DFT results

crystal & case & theory & remark & H/D diffusivity ratio, D$_{H}$/D$_{D}$, at 100 °C & H/D diffusivity ratio, D$_{H}$/D$_{D}$, at 200 °C & H/D diffusivity ratio, D$_{H}$/D$_{D}$, at 300 °C & H/D diffusivity ratio, D$_{H}$/D$_{D}$, at 400 °C \\
\hline
H_i in low-density a-InGaZnO$_{4}$ (ρ = 5.53 g/cm³) & 168-atom model no. 5 & r2SCAN + transition-state theory & a learned potential made the glass; not checked against measurements & 1.3 & 1.3 & 1.3 & 1.3 \\